Calculated properties

an independent-particle absorption spectrum with spin-orbit coupling (PBE, with HSE06's shift) gives Rb2Ag(CN)2 (P-1) (gap: HSE06, wavelength: 589, thickness: 500) an absorption coefficient at 589 nm with SOC of 0.00 per μm.